Compound; System; Method; Remark; Infrared intensity I_⊥ (per cell, field perpendicular to the surface plane) [km/mol]
hydroxylated α-cristobalite SiO2(101) (single silanols, 4.9 OH/nm²); "band of the Mo-S stretch of SH bonded to Mo (mixed with the Mo-Cl stretch of Cl bonded to Mo; one mode per cell) at the reacting site after the step O-MoCl4* + H2S → O-MoCl3(SH)* + HCl (earlier: MoCl5 binds at O-H and loses Cl as HCl), computational cell 1.6 nm² in area"; rev-vdW-DF2; "not checked against measurements; the product may have lower forms"; 1.0